First-principles data

With r2SCAN, we obtain for WZrSi2 (tungsten zirconium silicide) (No. 11) a mean bond length between the Zr site and its 7 nearest neighbours of 2.720 Å.